amorphous-phase InGaZnO4, O atom (bonded to 1 In and 2 Ga; 2.57 Å from the defect) at interstitial H (charge -1; as H on metal; nearest metals Zn at 1.7 Å, Ga at 1.7 Å, Zn at 2.7 Å, Ga at 3.2 Å and Ga at 3.2 Å) / HSE06 on r²SCAN geometries (remark: such values missed their lab check; a learned potential made the glass; usually not the lowest form at this charge) / ¹⁷O quadrupole coupling C_Q (eQV_zz/h): 5.25 MHz
loss of one H atom from adsorbed SiH4 to the Mo(110) surface, leaving SiH3* and H*, at a chlorine precoverage of 5.3 atoms per nm², A = 1.12 nm² / optB88-vdW//rev-vdW-DF2 (remark: not checked against measurements; the layer rearranges into a higher form than its reference, and a lower one may exist; it may split as it lands) / energy change of the surface reaction, each species adsorbed on its own: -0.47 eV
wurtzite AlN, stress-free / DFT (LDA) / a: 3.088 angstrom / c-axis lattice constant: 4.945 angstrom
gas-phase ion-pair formation e⁻ + MoCl3(NEtMe) → MoCl3⁻ + NEtMe⁺ (rearranged) + e⁻ / r²SCAN-D4//ωB97X-D3(BJ) (remark: not checked against measurements) / thermodynamic threshold (T = 0 K): 5.94 eV
a-GaZnO (Ga:Zn = 1:1), Zn atom (neighbours O at 1.94, 1.95, 2.05, 2.28 and 2.28 Å; nearest metal Zn at 2.76 Å; 4.37 Å from the defect) at an O vacancy (charge +1; the missing O was bonded to 2 Ga and 1 Zn; nearest metals Ga at 1.6 Å, Zn at 2.6 Å, Ga at 2.7 Å, Ga at 3.1 Å and Zn at 3.2 Å) / DFT (r2SCAN) (remark: a learned potential made the glass; this form is never the stable one in HSE06) / site-projected s spin magnetisation (PAW sphere): 0.003 electrons / l = 1 projected spin population in the atom's PAW augmentation sphere: 0.002 electrons / atomic d spin population ρd within the PAW radius: 0.001 electrons
OsSi (Pm-3m), (001) top surface, current in that plane and perpendicular to [100], single crystal with fully diffuse surfaces / r²SCAN + a Boltzmann size-effect model (remark: not checked against measurements; its bulk resistivity comes from a calculation that missed its lab check) / ρ(295 K) of a square wire, w = h = 5 nm: 24.4 μΩ·cm / ρ(295 K) of a square wire, w = h = 10 nm: 14.6 μΩ·cm / ρ(295 K) of a square wire, w = h = 20 nm: 9.55 μΩ·cm
baddeleyite-type HfO2, nitrogen dopant on an oxygen site (NO), O site with 3 Hf ligands, mean bond length 2.08 Å, net spin moment 1 μB when the charge is +2 and 0 μB when it is +1, metastable geometry at charge +1 / DD-r²SCAN + one-dimensional multiphonon theory with HSE06 coupling (remark: it has rearranged away from the named sites; one charge is never the lowest (negative U); the host also self-traps holes; from an extrapolated curve; other routes probably dominate; depends on where the coupling is taken; such values missed their lab check badly, and real capture can be far faster) / direct nonradiative multiphonon hole capture cross section at T = 300 K, initial charge state +1: 5.9e-20 cm²
amorphous MoO3 with 4.1 OH per nm² (a model of molybdenum's native oxide), reaction Ru(tmm)(CO)3 → Ru(tmm)(CO)2* + CO (Ru(tmm)(CO)3 = tricarbonyl(trimethylenemethane)ruthenium) at a full inhibitor layer of (dimethylamino)trimethylsilane (bound by SiMe3(NMe2) + H* → SiC3H9* + C2H7N; 2.7 per nm²), 1.46 nm² cell, gas at 10 Pa / transition-state theory on r²SCAN+rVV10 (remark: not checked against measurements; one patch of a glass that a learned potential made; with estimated vibrations) / log10 of the net turnover frequency in s⁻¹ at 150 °C, neglecting competing reactions: -18.9 / log10 of the net turnover frequency in s⁻¹ at 250 °C, neglecting competing reactions: -15.3 / log10 of the net turnover frequency in s⁻¹ at 350 °C, neglecting competing reactions: -12.9
gas-phase dissociation tBuCOOH⁺ → (CH3)2CC(O)OH⁺ (rearranged) + CH3, parent molecule: pivalic acid / ωB97M-V//ωB97X-D3(BJ) (remark: not checked against measurements) / ΔE of dissociation at 0 K: 0.54 eV
Ge(100)-p(2×2) (clean, buckled dimers), Cl atom (in CH3AlCl; bonded to Al) of reacted AlMe2Cl (split into CH3AlCl (on Ge) and CH3 (on Ge)), coverage 0.78 × 10¹⁴ cm⁻² / r²SCAN+rVV10 (remark: other products may be lower) / Cl-Al bond distance: 2.13 angstrom / vertical offset Δz from the highest non-H atom of the pre-adsorption surface: 3.1 angstrom
the gas-phase ion-pair formation e⁻ + MoHCl → MoCl⁺ + H⁻ + e⁻ / r²SCAN-D4//ωB97X-D3(BJ) (remark: not checked against measurements) / thermodynamic threshold (T = 0 K): 10.07 eV
(CH3)3CN* on Si-terminated TaSi2(10-12) / r²SCAN+rVV10//rev-vdW-DF2 (remark: the same calculation in rev-vdW-DF2 missed its lab check) / formation energy w.r.t. CH4(g) + NH3(g) + H2(g): 1.88 eV